When the reaction HCO* → CH* + O* on Rh(111) is calculated with harmonic transition-state theory on optB88-vdW//rev-vdW-DF2 (remark: the same calculation in rev-vdW-DF2 missed its lab check on barriers), the 200 °C forward rate constant, log10(k/s⁻¹) is -0.9, the 300 °C forward rate constant, log10(k/s⁻¹) is 1.5, the 400 °C forward rate constant, log10(k/s⁻¹) is 3.2 and the common logarithm of the rate constant of the back reaction in s⁻¹ per site, at 300 °C and unit coverages is -1.5.

When the reaction WHO2Cl* → WO2Cl* + H* on W(110) is calculated with harmonic transition-state theory on optB88-vdW//rev-vdW-DF2 (remark: the same calculation in rev-vdW-DF2 missed its lab check on barriers), the 200 °C forward rate constant, log10(k/s⁻¹) is 12.8, the 300 °C forward rate constant, log10(k/s⁻¹) is 13.0, the 400 °C forward rate constant, log10(k/s⁻¹) is 13.0 and the common logarithm of the rate constant of the back reaction in s⁻¹ per site, at 300 °C and unit coverages is 8.4.

We ran harmonic transition-state theory on optB88-vdW//rev-vdW-DF2 on the formation of SiCl* and iPr-amd* from SiClN(C(CH3)(NCH(CH3)2))(CH(CH3)2)* on the NiSi(111) surface terminated by Ni and Si atoms (iPr-amd: N,N'-diisopropylacetamidinate) (remark: the same calculation in rev-vdW-DF2 missed its lab check on barriers; the surface itself rearranges) and found that its 200 °C forward rate constant, log10(k/s⁻¹) is 5.0, its 300 °C forward rate constant, log10(k/s⁻¹) is 6.6 and its 400 °C forward rate constant, log10(k/s⁻¹) is 7.7.

We ran harmonic transition-state theory on RPBE//rev-vdW-DF2 on the elementary step COH* + * → CO* + H* on TaSi2(10-12) with Si termination and found that its 200 °C forward rate constant, log10(k/s⁻¹) is 7.9, its 300 °C forward rate constant, log10(k/s⁻¹) is 8.7, its 400 °C forward rate constant, log10(k/s⁻¹) is 9.3 and its common logarithm of the rate constant of the back reaction in s⁻¹ per site, at 300 °C and unit coverages is -0.9.

We ran harmonic transition-state theory on RPBE//rev-vdW-DF2 on cleavage of SiCl2CH3* into CH3* and SiCl2* on MnP-type RhSi(011) terminated by Si (axis convention b < a < c) and found that its 200 °C forward rate constant, log10(k/s⁻¹) is 3.7, its 300 °C forward rate constant, log10(k/s⁻¹) is 5.2, its 400 °C forward rate constant, log10(k/s⁻¹) is 6.3 and its common logarithm of the rate constant of the back reaction in s⁻¹ per site, at 300 °C and unit coverages is 0.4.

When Al(CH3CH(CH2)CH3)3* + ScCl3* → Al(CH3CH(CH2)CH3)3Cl* + ScCl2* on the Al/Sc-terminated Al3Sc(111) surface is calculated with harmonic transition-state theory on rev-vdW-DF2 (remark: this method missed its lab check on barriers; only an estimate, as no saddle converged), the log10 of the forward reaction rate per site in s⁻¹ at unit coverages and 200 °C is -0.1, the log10 of the forward reaction rate per site in s⁻¹ at unit coverages and 300 °C is 2.0, the log10 of the forward reaction rate per site in s⁻¹ at unit coverages and 400 °C is 3.5 and the common logarithm of the rate constant of the back reaction in s⁻¹ per site, at 300 °C and unit coverages is 11.6.

When SiH4* → SiH3* + H* on Mo(110) precovered with 5.3 Cl/nm² (surface cell area 1.12 nm²) is calculated with harmonic transition-state theory on rev-vdW-DF2 (remark: this method missed its lab check on clean surfaces' barriers; the layer rearranges into a higher form than its reference, and a lower one may exist; it may split as it lands), the 200 °C forward rate constant, log10(k/s⁻¹) is 12.9, the 300 °C forward rate constant, log10(k/s⁻¹) is 13.0 and the 400 °C forward rate constant, log10(k/s⁻¹) is 13.0.

When the fragmentation Ta(HBr)NBr2(a) → TaNBr2(a) + HBr(a) on (10-11)-oriented ε-TaN with nitrogen termination is calculated with harmonic transition-state theory on r²SCAN+rVV10//rev-vdW-DF2 (remark: the same calculation in rev-vdW-DF2 missed its lab check on barriers; no saddle, as the path falls straight to the products), the 200 °C forward rate constant, log10(k/s⁻¹) is 11.8, the 300 °C forward rate constant, log10(k/s⁻¹) is 11.9, the 400 °C forward rate constant, log10(k/s⁻¹) is 11.9 and the common logarithm of the rate constant of the back reaction in s⁻¹ per site, at 300 °C and unit coverages is 5.0.

When SiH2Cl2(ads) → SiH2Cl(ads) + Cl(ads) on NbSi2(10-12) (Si termination, I precoverage 5.2 nm⁻²) (surface cell area 1.53 nm²) is calculated with harmonic transition-state theory on RPBE//rev-vdW-DF2 (remark: the surface itself rearranges; the reactant is unbound in this method, so this means little), the 200 °C forward rate constant, log10(k/s⁻¹) is -4.2, the 300 °C forward rate constant, log10(k/s⁻¹) is -1.4 and the 400 °C forward rate constant, log10(k/s⁻¹) is 0.5.

We ran harmonic transition-state theory on RPBE//rev-vdW-DF2 on the decomposition of adsorbed SiI2N(C(CH3)(NCH(CH3)2))(CH(CH3)2) to adsorbed N,N'-diisopropylacetamidinate and adsorbed SiI2 on the silicon-terminated (111) surface of NiSi2 (iPr-amd: N,N'-diisopropylacetamidinate) (remark: a reactant or product has no intact minimum; further bonds break past the saddle) and found that its 200 °C forward rate constant, log10(k/s⁻¹) is 5.6, its 300 °C forward rate constant, log10(k/s⁻¹) is 7.0 and its 400 °C forward rate constant, log10(k/s⁻¹) is 7.9.

We ran harmonic transition-state theory on r²SCAN+rVV10//rev-vdW-DF2 on the reaction Al(CH3)2(Cp)* → Al(CH3)(Cp)* + CH3* on Al/Ni-terminated NiAl(110) (remark: the same calculation in rev-vdW-DF2 missed its lab check on barriers) and found that its 200 °C forward rate constant, log10(k/s⁻¹) is 6.4, its 300 °C forward rate constant, log10(k/s⁻¹) is 7.6, its 400 °C forward rate constant, log10(k/s⁻¹) is 8.5, its common logarithm of the rate constant of the back reaction in s⁻¹ per site, at 300 °C and unit coverages is 9.1 and its log10 of the reactive sticking probability at 300 °C is 0.0.

When the reaction NH* + O* → OH* + N* on Si-terminated C49-TiSi2(021) (axes a < c < b) is calculated with harmonic transition-state theory on rev-vdW-DF2 (remark: this method missed its lab check on barriers; the barrier may be too low, as DFT didn't follow the whole path), the log10 of the forward reaction rate per site in s⁻¹ at unit coverages and 200 °C is 2.0, the log10 of the forward reaction rate per site in s⁻¹ at unit coverages and 300 °C is 4.0, the log10 of the forward reaction rate per site in s⁻¹ at unit coverages and 400 °C is 5.3 and the common logarithm of the rate constant of the back reaction in s⁻¹ per site, at 300 °C and unit coverages is 6.6.

We ran harmonic transition-state theory on r²SCAN+rVV10//rev-vdW-DF2 on the reaction MoH2Cp2* → MoH2(cyclo[CCHCHCHCH])(Cp)* + H* on Si-terminated tetragonal MoSi2(112) (remark: the same calculation in rev-vdW-DF2 missed its lab check on barriers; the surface itself rearranges; the barrier may be too low, as DFT didn't follow the whole path; a much lower path may exist) and found that its 200 °C forward rate constant, log10(k/s⁻¹) is 0.2, its 300 °C forward rate constant, log10(k/s⁻¹) is 2.4, its 400 °C forward rate constant, log10(k/s⁻¹) is 3.9, its common logarithm of the rate constant of the back reaction in s⁻¹ per site, at 300 °C and unit coverages is -8.8 and its log10 of the reactive sticking probability at 300 °C is -2.8.

When the reaction CH3CH2CH3* → CH3CH2CH2* + H* on N/Ti-terminated TiN(100) is calculated with harmonic transition-state theory on rev-vdW-DF2 (remark: this method missed its lab check on barriers), the 200 °C forward rate constant, log10(k/s⁻¹) is -2.7, the 300 °C forward rate constant, log10(k/s⁻¹) is -0.2, the 400 °C forward rate constant, log10(k/s⁻¹) is 1.6, the common logarithm of the rate constant of the back reaction in s⁻¹ per site, at 300 °C and unit coverages is 8.9 and the log10 of the reactive sticking probability at 300 °C is -12.8.

When the elementary step H2O* + * → OH* + H* on Al3Ta(110) with Al termination is calculated with harmonic transition-state theory on rev-vdW-DF2 (remark: this method missed its lab check on barriers), the 200 °C forward rate constant, log10(k/s⁻¹) is 8.5, the 300 °C forward rate constant, log10(k/s⁻¹) is 9.2, the 400 °C forward rate constant, log10(k/s⁻¹) is 9.7, the common logarithm of the rate constant of the back reaction in s⁻¹ per site, at 300 °C and unit coverages is 1.8 and the log10 of the reactive sticking probability at 300 °C is -1.5.

We ran harmonic transition-state theory on RPBE//rev-vdW-DF2 on conversion of surface-bound cyclo[C(CCH)CCHCHCH] to cyclo[C(CCH)CCCHCH] by O adatoms, with OH* as co-product, on Ir(211) (remark: the barrier may be too low, as DFT didn't follow the whole path) and found that its log10 of the forward reaction rate per site in s⁻¹ at unit coverages and 200 °C is -8.3, its log10 of the forward reaction rate per site in s⁻¹ at unit coverages and 300 °C is -4.6, its log10 of the forward reaction rate per site in s⁻¹ at unit coverages and 400 °C is -2.0 and its common logarithm of the rate constant of the back reaction in s⁻¹ per site, at 300 °C and unit coverages is -3.8.